crystal  space group  case  functional  remark  out-of-plane strain normal to (0001) [%]
PdCo  P-3m1  -2% biaxial strain in the (0001) plane  DFT (PBE)  not the ground state  1.591
HfTi4Se10  P-3m1  ε_biax = +1.6% in the (0001) plane  PBE+D3(BJ)  -  -0.789
Ni2AgIn  P-6m2  ε_biax = +3% in the (0001) plane  DFT (PBEsol)  -  -2.238
Bi2Sb2SeTe5  R3m  ε_biax = -2.25% in the (0001) plane  PBE+D3(BJ)  -  2.469
HfZrNbN3  P3m1  ε_biax = +1.5% in the (0001) plane  DFT (PBE)  -  -1.341
FePtNi  P3m1  ε_biax = +2% in the (0001) plane  DFT (PBEsol)  -  -1.356
moissanite-6H (SiC)  -  ε_biax = +4.5% in the (0001) plane  DFT (PBEsol)  -  -0.855
CdZnO2  R3m  +0.5% biaxial strain in the (0001) plane  DFT (PBEsol)  -  -0.449
Sc2InGaO6  R3  ε_biax = +1% in the (0001) plane  DFT (PBE)  -  -0.884
Mo2Si5C7  R3m  ε_biax = +1% in the (0001) plane  DFT (PBEsol)  -  -0.500
Ca2P  R-3m  ε_biax = -1% in the (0001) plane  r²SCAN+D3(BJ)  -  0.507
In5GaTe2Se4  P3m1  ε_biax = +2.4% in the (0001) plane  PBE+D3(BJ)  -  -1.957
Rb4TiPtBr12  P-3m1  ε_biax = +0.8% in the (0001) plane  DFT (PBEsol)  -  -0.203
Al3PAs2  P3m1  ε_biax = +1% in the (0001) plane  DFT (PBEsol)  -  -0.537
Hf2N2S  P63/mmc  ε_biax = -3% in the (0001) plane  DFT (PBEsol)  -  2.380
HfVS4  P-3m1  ε_biax = -3.6% in the (0001) plane  rev-vdW-DF2  -  1.595